Simulation summary

compound	space group	case	theory	remark	result
intermetallic V3Pd7	C2/m	without spin polarization	DFT-LDA	doubtful: it includes the strain energy of another functional's geometry	energy relative to the ferromagnetically initialized configuration -85.68 meV per V atom
Ta3CoBi	P21/m	on the lattice of Zr3CoBi	HSE06 hybrid DFT	-	theoretical energy band gap 0.00 eV
InGaNSb	P3m1	-	vdW-DF3-opt1	doubtful: the k-mesh, or the interpolation on it, may be too coarse	DOS within ~0.2 eV of EF 0.291 states/eV per atom
intermetallic Co5Ni3	I-4m2	-	HSEsol	-	theoretical energy band gap 0.00 eV
Hf2Ta2C3 (hafnium tantalum carbide)	C2/m	-	r2SCAN meta-GGA	-	ΔHf -0.94 eV/atom
La2CuO4 (lanthanum copper oxide)	Cmce	shear strain of +2.25% between the [001] and [100] directions	GGA-PBEsol	-	DOS within ~0.4 eV of EF 0.157 states/eV per atom; energy difference ΔE with respect to the unstrained lattice 1.979 meV/atom; shear stress component 2.097 GPa
SrIn2SnO6 (strontium indium tin oxide)	R-3	-	SevenNet-l3i5 (machine-learned potential)	-	bulk modulus K 81 GPa
NpH2 (neptunium hydride)	Fm-3m	(001) in-plane biaxial strain of +0.8%	TASK	not the ground state	DOS within ~0.2 eV of EF 1.167 states/eV per atom; ⟨vF⟩ 1.695 10⁵ m/s; spin polarization P close to the Fermi level 79.45 %; maximum atom-resolved spin moment 4.055 μB
AlB3As4	R3m	+3% uniaxial strain along [1-100], other dimensions held	HSE06 hybrid DFT	-	theoretical energy band gap 0.72 eV
Nb3VSe8 (niobium vanadium selenide)	P-6m2	-	HSE06+D3(BJ)	-	ΔHf -0.95 eV/atom
BaVS2H	P4/mmm	-	GGA-PBEsol	-	DOS within ~0.4 eV of EF 0.611 states/eV per atom; maximum atom-resolved spin moment 1.381 μB
BaCu4Se3 (barium copper selenide)	Cmcm	+3% biaxial strain in (100), no Poisson relaxation	DFT-LDA	-	theoretical energy band gap 0.00 eV
TiTlBr6 (titanium thallium bromide)	R-3	-	GGA-PBEsol	-	minimum optical phonon frequency ω_min at the Γ point (imaginary modes negative) 31.41 cm^-1
BiNi2GaO6	R3	-3.6% biaxial strain in the (11-20) plane	PBEsol+DMFT	-	theoretical energy band gap 0.69 eV
MgBe3Ge4P8	C2	-0.75% biaxial strain in the (001) plane	GLLB-SC	-	theoretical min. direct gap 1.789 eV
Mg2LaBiO6 (magnesium lanthanum bismuth oxide)	R3	-	r2SCAN meta-GGA	-	single-crystal elastic constant C33 162.8 GPa; single-crystal elastic constant C44 60.81 GPa; VRH Poisson's ratio 0.268; aggregate compressional wave velocity VP 5.545 km/s; shear sound speed (polycrystalline) 3.121 km/s; Debye temperature (elastic) 444.7 K